DFT results

Calculations on monoclinic CsRbNa2Cd2O4 (space group No. 5) with SevenNet-0 (machine-learned potential) (remark: doubtful: the cell is unstable against strain in DFT) yield a bulk modulus K of 42 GPa.
With GGA-PBEsol, we obtain for a (001) slab of orthorhombic SrGaP (space group No. 62) (8.7 Å thick) a work function of 3.66 eV.
Calculations on a neutral Cu antisite on the Au site (11-fold site) in tetragonal Au7CuAl2 (space group No. 139) (30-atom simulation cell) with BEEF-vdW yield a DOS within ~0.4 eV of E_F of 0.312 states/eV per atom.
With r²SCAN, we obtain for Mg2Pb3Se3Te2 (space group Imm2) a volume of 28.3 Å³ per atom.
Calculations on a (110) slab of tetragonal Sr4Mg5La (space group No. 123) (5.7 Å thick) with GGA-PBEsol yield a surface energy γ of 0.57 J/m2.
Calculations on S on the As site (site 2 of 2) in orthorhombic Ga7PAs2Sb4 (space group No. 44) (1/4 substitution) with BEEF-vdW yield a computed gap between the highest occupied and lowest unoccupied levels of 0.000 eV.
With r²SCAN, we obtain for the neutral P vacancy (9-fold site) in hexagonal MgMn6P4 (space group No. 187) (33-atom simulation cell) a mean outward NN displacement Δr around the defect of -0.074 Å and a maximum host-atom displacement of 0.179 Å.
Calculations on a (11-20) slab of rhombohedral Pt2Sn3 (space group No. 167) (10.2 Å thick) with HSE yield a computed band gap of 0.00 eV.
Calculations on monoclinic Pb6S2SeTe3 (space group No. 12) with LDA (remark: doubtful) yield a m_e* of 0.13 mₑ.
Calculations on Co2AlSi2 (space group P-3m1) with vdW-DF3-opt1 yield a DOS within ~0.4 eV of E_F of 0.326 states/eV per atom.
Calculations on BaCaZn (space group C2/m) with r2SCAN+SOC (remark: doubtful: it includes the strain energy of another functional's geometry) yield an enthalpy of formation of -0.11 eV/atom.
With rev-vdW-DF2, we obtain for a (100) slab of orthorhombic SrPtGa3 (space group No. 63) (6.3 Å thick) a work function of 4.16 eV.
With HSE, we obtain for the neutral Pt vacancy in cubic ZrPtIn (space group No. 216) (24-atom supercell, elemental reference states) (remark: doubtful: it includes the strain energy of another functional's geometry) a defect formation energy of 2.91 eV.
With sX-LDA, we obtain for orthorhombic MgZn2S3 (space group No. 44) a computed lowest direct band-gap energy E_dir of 3.248 eV.
With r²SCAN, we obtain for Cd on the In site in orthorhombic In2MnTeO8 (space group No. 65) (1/4 substitution) a net spin magnetic moment per cell of 5 Bohr magnetons and a maximum site-projected spin moment of 2.629 Bohr magnetons.
With r2SCAN+D3(BJ)-ATM, we obtain for rhombohedral InGa2B2P5 (space group No. 160) (remark: doubtful) a m_e* of 0.32 mₑ.
With r2SCAN+rVV10, we obtain for the neutral Li vacancy (8-fold site) in rhombohedral Li4RuH6 (space group No. 167) (44-atom supercell, elemental reference states) (remark: doubtful: it includes the strain energy of another functional's geometry) a defect formation energy of 3.06 eV.
Calculations on a (010) slab of monoclinic SrSnS2 (space group No. 11) (10.4 Å thick) with HSE12s yield a computed lowest direct band-gap energy E_dir of 1.105 eV.
Calculations on the neutral N vacancy (site 2 of 3) in trigonal Zr5TiN6 (space group No. 164) (36-atom simulation cell) with r2SCAN-L yield a DOS within ~0.4 eV of E_F of 0.375 states/eV per atom.
Calculations on N on the O site (site 3 of 3) in monoclinic NaCr3O8 (space group No. 12) (1/24 substitution) with LDA yield a net spin magnetic moment per cell of 8 Bohr magnetons and a maximum site-projected spin moment of 2.642 Bohr magnetons.
Calculations on a neutral interstitial H atom in rhombohedral Cr3GaHfSe8 (space group No. 160) (26-atom simulation cell) with TM (remark: doubtful: the moment doesn't fit the electron count, so bands are partly filled on this k-mesh) yield a net spin magnetic moment per cell of 18.03 Bohr magnetons and a maximum site-projected spin moment of 3.004 Bohr magnetons.
Calculations on cubic BaNiSb (space group No. 198) with MACE-MPA-0 (machine-learned potential) yield a minimum optical phonon frequency ω_min at the Γ point (imaginary modes negative) of 39.28 cm-1.
Calculations on tetragonal Pb2Cl5F (space group No. 107) with HSE yield a m_e* of 0.38 mₑ.
Calculations on a (10-11) slab of rhombohedral Ti2Pd2Sn (space group No. 166) (7.4 Å thick) with r²SCAN yield a magnetic moment of 0.34 μB per atom.